Computed values

Crystal  Space group  Functional  E_form [eV per atom]  experimental value
Li2ScIO6  R3, rhombohedral  r2SCAN  -1.87  -
ordered K0.25Na0.75H  R-3m, rhombohedral  r²SCAN+rVV10  -0.28  -
Rb6ZnS4  P63mc, hexagonal  r²SCAN+rVV10  -1.26  -
BaGaH5  P63/m, hexagonal  r2SCAN  -0.33  -
Ti3AsSe3  P63/m, hexagonal  r2SCAN  -1.28  -
BaScHO2  P4/mmm, tetragonal  r²SCAN+rVV10  -2.75  -
MoO3·H2O  P21, monoclinic  r²SCAN+D4  -1.65  H2MoO4 (P-1): formation enthalpy = -256.9 kcal/mol (298 K, white form)
YbGaSi  P-6m2  r2SCAN  -0.62  -
Ti5AlC3H  P3m1, trigonal  r²SCAN+rVV10  -0.84  -
RbTl3Cr2O8  P21/m, monoclinic  r²SCAN+rVV10  -1.71  -
NH4BF4  F-43m, cubic  r²SCAN+rVV10  -1.90  -
VMoSi4  P4/mmm, tetragonal  r2SCAN  -0.43  -